First-principles data

Compound  System  Theory  Remark  per-molecule reaction energy ΔE$_r$ (from the uncoated surface and gaseous reactant, ΔE$_r$ < 0 favorable) [eV]  Grafting energy per unit area from the vapour onto the ungrafted surface (negative = favourable) [eV/nm²]  Work function of the bare surface [eV]
bare (111)-oriented copper surface  ordered monolayer of the carboxylic acid C12H22O2 (R-COOH → RCOO* + ½ H2, R = undec-10-enyl), 5.21 molecules per nm², 2 per cell  rev-vdW-DF2  not checked against measurements  -1.41  -7.3  5.07